DFT results

Mo(110) with half a monolayer of O adsorbed at three-fold hollows in a (2×1) pattern, surface Mo atom (bonded to H, 2 O and 10 Mo; 1.1 Å below the adsorbate-free surface's top heavy atom) beside reacted SiH4 (split into SiH3 (on O) and H (on Mo)), surface coverage 0.89 nm⁻²
functional: PBEsol ΔSCF on r²SCAN+rVV10 geometries
remark: its lab check passed, but had no case like this; other products may be lower
binding energy Eb of the molybdenum 3d5/2 level with respect to the Fermi energy after calibration to one experimental line: 228.13 eV
Mo 3d5/2 relative binding energy (substrate line set to zero): 0.23 eV